First-principles data

HSE06 on r2SCAN geometries gives an O atom (bonded to 1 In and 2 Zn; 3.61 Å from the defect) at an O vacancy (charge +2; the missing O was bonded to 1 Ga and 3 Zn; nearest metals Zn at 1.8 Å, Ga at 2.0 Å, Zn at 2.8 Å, Zn at 2.8 Å and In at 3.5 Å) in low-density a-InGaZnO4 (ρ = 5.24 g/cm³) (remark: such values missed their lab check; a learned potential made the glass; includes a lasting rearrangement of the glass) a quadrupole coupling C_Q of ¹⁷O of 3.55 MHz.